Computed values

We ran DFT-HSE06 on CaSc$_{2}$Pt$_{3}$ (space group P4/mmm) and found that its mean density of states in a window of roughly ±0.2 eV centred on E$_{F}$ is 0.439 states/eV per atom.